Crystal; Space group; System; Method; Remark; Calculated energy gap [eV]; experiment
orthorhombic ordered Ge0.5Si0.5O2; Cmmm, orthorhombic; (001) in-plane biaxial strain of +1%; DFT-PBEsol; -; 2.91; -
IrSn2; Fm-3m; -; mBEEF; -; 0.00; band gap 0 eV (a metal, no gap)
orthorhombic ordered Mg0.2Hg0.8Se0.2Te0.8; Imm2, orthorhombic; -; hybrid DFT (HSE06); -; 0.40; -
monoclinic PdNb2S6; C2/m, monoclinic; -; HISS; doubtful; 0.42; -